{"formula": "Na3(CO3)F", "sg": "#167", "xc": "r2SCAN", "mean Bader basin volume (Na) [Å³]": 8.0, "mean Bader basin volume (C) [Å³]": 3.4, "mean Bader basin volume (O) [Å³]": 15.5, "mean Bader basin volume (F) [Å³]": 15.6}